First-principles data

formula; space group; theory; remark; result; lab value
monoclinic Fe1 Li4 O12 Po3; P2, No. 3; r²SCAN; -; electron effective mass m* 7.60 m_e; -
cubic Nb6 Pt1 Ru1; Pm3̄, No. 200; r²SCAN; -; "Nb-site V_zz 9.38 ×10²¹ V/m²; (V_xx − V_yy)/V_zz at the Nb site 0.36; Nb quadrupolar coupling magnitude 72.6 MHz; highest nuclear quadrupole resonance frequency of niobium 12.0 MHz; Ru-site V_zz 0.00 ×10²¹ V/m²; Pt-site V_zz 0.00 ×10²¹ V/m²"; -
cubic I1 K2 Nd1 O6; Fm3̄m, No. 225; r²SCAN; 4f levels left out; "E above hull 0.0 meV atom⁻¹; mass per unit volume 4.97 g/cm^3; formation enthalpy with spin-orbit coupling -1.825 eV per atom"; -
La2Ga3Al; Fmmm; r²SCAN; -; "avg. Bader vol. (La) 24.5 Å^3; avg. Bader vol. (Ga) 26.6 Å^3; avg. Bader vol. (Al) 17.0 Å^3"; -
monoclinic Nd2 O6 Rh1 Sc1; P2₁/c, No. 14; r²SCAN; -; formation energy from the elements -3.1 eV per atom; -
C15H12N2O2; Cc; r2SCAN+rVV10; -; "E above hull 265 meV atom⁻¹; cohesive energy of the solid 5.19 eV per atom; mass per unit volume 1.39 g/cm^3"; -
orthorhombic Al2 Ba1 N4 O4 Si3; Cmc2₁, No. 36; r²SCAN; -; "electron density-of-states effective mass 0.59 m_e; conduction-band effective DOS at room temperature 1.1e+19 per cm³; energy of the next conduction band above the lowest one 1.19 eV; hole effective mass m_h* 3.0 m_e; hole DOS mass m_dh 5.7 m_e; valence band effective density of states N_v at room temperature 3.5e+20 per cm³"; -
Bi3TiNbO9; I4mm; r²SCAN; -; computed bandgap 2.1 eV; Bi3TiNbO9 (Cmc21): band gap 3.1 eV (undoped)